First-principles data

crystal  space group  case  functional  remark  ⁸⁷Sr quadrupole coupling e²Qq/h [MHz]  spin density integrated over the atom's Voronoi cell [electrons]
tetragonal SrTiO3  I4/mcm  vacancy of Sr next to interstitial H, charge 0, spin 1/2, about C1 symmetry, nucleus: Sr with 12 O at 2.56 to 2.93 Å, 2.93 Å from the atom with the most spin  DD-PBE0 on HSE06 geometries  this charge is never the stable one; some of the distortion may be the host's own  15.3  -0.002